Formula  Case  Method  Remark  Wavenumber of the stiffest harmonic H mode [cm^-1]  q_Bader(H) [e]
H interstitial in amorphous In-Hf-Zn-O (In:Hf:Zn = 3:1:2)  charge state -1, H bonded to two Zn atoms (1.58 and 1.75 Å), closest O 2.44 Å away from H  DFT (r2SCAN)  a learned potential made the glass; this method's wavenumbers just missed their lab check  1725  -0.40